| formula | symmetry | case | functional | remark | result |
|---|---|---|---|---|---|
| argutite (GeO₂) | - | N_O | DD-RSH-CAM | this method missed its lab check | most positive stable charge 1 e; lowest stable charge state -1 e |
| C40 MoSi₂ | - | Asᵢ | r2SCAN with HSE06 band edges | a further charge may be stable; a lower state may be missing; this method missed its lab check | most positive stable charge 0.00 e; lowest stable charge state -1 e |
| ScAl7N8 | Cm | Fe on Sc's site, an ordered alloy | DD-RSH-CAM | a charge may not be stable; this method missed its lab check | most positive stable charge 2 e |
| zinc blende Ge₀.₅Si₀.₅ | - | Ta_Ge | DD-RSH-CAM | a charge may not be stable | most positive stable charge 1 e |
| α-N₄Si₃ | - | Hf_Si, substitutional on Wyckoff letter c (multiplicity 6), nitrogen coordination number 4, mean neighbour distance 1.74 Å | HSE | a further charge may be stable | most positive stable charge 0.00 e |
| α-Al₂O₃ | - | Fe_Al | DD-RSH-CAM | the carriers may be the host's own; a charge may not be stable; a further charge may be stable; this method missed its lab check | most positive stable charge 3 e |
| 2H-MoS2 | P63/mmc | Si on Mo's site | r2SCAN+rVV10 with HSE06 band edges | - | most positive stable charge 0.00 e; lowest stable charge state -2 e |
| ferroelectric orthorhombic HfO₂ | - | vanadium substituting for hafnium | r2SCAN with HSE06 band edges | a further charge may be stable; this method missed its lab check | most positive stable charge 1 e; lowest stable charge state -2 e |
| MgAl2O4 spinel | Fd-3m | Ge on Mg's site | r2SCAN with HSE06 band edges | a further charge may be stable | most positive stable charge 2 e; lowest stable charge state 0.00 e |
| 2H-MoTe2 | P63/mmc | Zr on Mo's site | HSE | - | most positive stable charge 0.00 e; lowest stable charge state -2 e |
| zinc blende CdS | F-43m, cubic | F_S | HSE | this method missed its lab check | most positive stable charge 1 e; lowest stable charge state 0.00 e |
| Dy2O3 | Ia-3 | As on O's site | HSE | a further charge may be stable; not checked against measurements | most positive stable charge 5 e; lowest stable charge state -1 e |
| sinoite (N₂OSi₂) | - | As_O | r2SCAN with HSE06 band edges | this method missed its lab check | most positive stable charge 3 e; lowest stable charge state -1 e |
| cubic BAs | F-43m | interstitial F | r2SCAN with HSE06 band edges | a lower state may be missing | most positive stable charge 1 e; lowest stable charge state -1 e |
| SeZn | - | Na_Zn | r2SCAN with HSE06 band edges | a further charge may be stable; this method missed its lab check | most positive stable charge 0.00 e; lowest stable charge state -1 e |
| tetragonal O₂Zr | P4₂/nmc, tetragonal | Bi_Zr | DD-RSH-CAM | this method missed its lab check | most positive stable charge 1 e; lowest stable charge state -1 e |
| tellurantimony (Sb₂Te₃) | - | Alᵢ | r2SCAN+rVV10 with HSE06 band edges | a lower state may be missing; a further charge may be stable; a charge may not be stable; this method missed its lab check | most positive stable charge 3 e; lowest stable charge state 1 e |
| cubic C | Fd-3m, cubic | S_C | DD-RSH-CAM | - | most positive stable charge 2 e; lowest stable charge state -1 e |
| bixbyite In2O3 | Ia-3 | As on O's site | HSE | a further charge may be stable; not checked against measurements | most positive stable charge 5 e; lowest stable charge state 0.00 e |
| γ-InSe | - | Wᵢ | r2SCAN+rVV10 with HSE06 band edges | a lower state may be missing; a further charge may be stable | most positive stable charge 3 e; lowest stable charge state 0.00 e |
| tetragonal ordered Ge₀.₂₅Si₀.₇₅ | P-4m2, tetragonal | Hᵢ, chemically ordered alloy | r2SCAN with HSE06 band edges | a lower state may be missing; this method missed its lab check | most positive stable charge 1 e; lowest stable charge state -1 e |
| C-type O₃Y₂ | - | P_Y, 24d Wyckoff site with 6 oxygen neighbors, average site–O distance 2.28 Å | DD-RSH-CAM | a further charge may be stable | most positive stable charge 2 e; lowest stable charge state 0.00 e |
| cristobalite-like GeSe2 | I-42d | interstitial C | HSE | a lower state may be missing; a further charge may be stable; this method missed its lab check | most positive stable charge 2 e |
| triclinic ordered Hf₀.₅Zr₀.₅O₂ | P-1, triclinic | P_O, at the 2i position of the ordered alloy, a site surrounded by 1 Hf, 2 Zr and 1 O atoms at 2.20 Å on average | r2SCAN with HSE06 band edges | a further charge may be stable; this method missed its lab check | most positive stable charge 5 e; lowest stable charge state -1 e |
| AsGa | - | Wᵢ | r2SCAN with HSE06 band edges | a lower state may be missing | most positive stable charge 2 e; lowest stable charge state 0.00 e |
| α-GeTe | R3m, rhombohedral | Crᵢ | r2SCAN+rVV10 with HSE06 band edges | a lower state may be missing; a further charge may be stable; a charge may not be stable; this method missed its lab check | most positive stable charge 2 e |
| cubic BN | F-43m, cubic | Ru_B | DD-RSH-CAM | a charge may not be stable | most positive stable charge 2 e |
| wurtzite BeO | P63mc | Ru on Be's site | DD-RSH-CAM | a further charge may be stable; the carriers may be the host's own; a charge may not be stable | most positive stable charge 3 e |
| rutile O₂Sn | P4₂/mnm, tetragonal | Ni_Sn | HSE | a charge may not be stable; this method missed its lab check | most positive stable charge 2 e |
| monoclinic As₂Se₃ | P2₁/c, monoclinic | Sb_Se, 4e position, CN = 2 (As), average neighbour distance 2.45 Å | DD-RSH-CAM | a charge may not be stable; a further charge may be stable; this method missed its lab check | most positive stable charge 3 e |
| H_ad on free-standing puckered single-layer GeSe | - | - | HSE | - | stable charge state, max. 1 e; most negative stable charge state -1 e |
| 4H-CSi | - | Mg_Si, Wyckoff 2a site, 4-fold coordinated by C, mean neighbour distance 1.88 Å | HSE | - | most positive stable charge 1 e |